Simulation summary

With MACE-MPA-0 (machine-learned potential), we obtain for a neutral Cr vacancy (site 3 of 3) in TlCr5S8 [C2/m] (28-atom cell, from the pure elements) (remark: not the ground state) an E_form of 2.30 eV.
With r²SCAN+D3(BJ)-ATM, we obtain for Se(i)^{0} in Cu3AsSe4 [No. 31] (relative to the pure elements, supercell of 32 atoms) (remark: doubtful: it includes the strain energy of another functional's geometry) an E_form of 1.52 eV.
Calculations on V(Ag)^{0} (next to 2 Ag, 5 Al and 5 Zn) in Ag3Zn4Al4 intermetallic [No. 2] (relative to the pure elements, supercell of 33 atoms) with SevenNet-0 (machine-learned potential) yield an E_form of 0.51 eV.
Calculations on Vac(C)^{0} (next to 6 V) in titanium vanadium indium carbide (TiVInC) [No. 164] (relative to the pure elements, supercell of 32 atoms) with PET-OMat-S (machine-learned potential) yield an E_form of 2.88 eV.